{"compound": "PrY3H6", "space_group": "P-3m1", "method": "r2SCANh", "remark": "4f moments left out; the magnetic order is undecided", "net magnetic moment μ [μB/atom]": 0.00}